Task: estimate the r²SCAN result for InSc4YN6 (space group #164) (remark: without LO-TO splitting).
Answer: top zone-centre optical mode 643 1/cm